PBEsol gives Cs₂PdS₂ [#36] (under biaxial strain of -3.6% in the (100) plane, other dimensions fixed) a calculated smallest direct gap of 1.336 eV. AM05 gives AgP₃O₈ [#12] a calculated smallest direct gap of 3.262 eV.